Simulation summary

- orthorhombic CrThS3(001) [Pnma, #62], 2 S termination above S: r2SCAN mean surface excess energy per unit area 0.90 J m⁻², isotropic part of the mean tensile surface stress 1.7 N/m
- hexagonal Ba4Al3Ge5(0001) [P-6m2, #187], AlGe termination above Ba, AlGe and Ba and, on the other side, Ba termination above 2 Ge: r2SCAN mean surface excess energy per unit area 0.78 J m⁻², isotropic part of the mean tensile surface stress 1.2 N/m